Simulation summary

lanthanum yttrium aluminum oxide (LaYAl2O6) (R32, No. 155), ε = +3.6% along [11-20], all other strain components zero
functional: GGA-PBEsol
long-wavelength refractive index (mean over directions): 2.123

rock-salt ZnO
functional: GGA-PBE
remark: doubtful
long-wavelength refractive index (mean over directions): 2.352
lab value: ZnO (wurtzite, P63mc): refractive index = 2 (300 K)